Calculated properties

RPBE gives a sheet of ordered ZrSnSe0.5S3.5 (remark: doubtful: it includes the strain energy of another functional's geometry) an E_mix (reference: ZrSnS4 and ZrSnSe4 sheets of the same type) of -5.814 meV atom⁻¹.